Computed values

With r2SCAN, we obtain for Y2Ni3Si2 (space group C2/m) a formation energy from the elements of -0.70 eV/atom.
Calculations on Na₃AlS₃ (sodium aluminum sulfide) (space group P2₁/c) with r2SCAN yield a formation energy from the elements of -1.40 eV/atom.
Calculations on SrAu₄GaAl₈ intermetallic (space group P4mm) with r2SCAN yield a formation energy from the elements of -0.53 eV/atom.
With r2SCAN, we obtain for NdMgNi₄H₇ (neodymium magnesium nickel hydride) (space group F-43m) a formation energy from the elements of -0.26 eV/atom.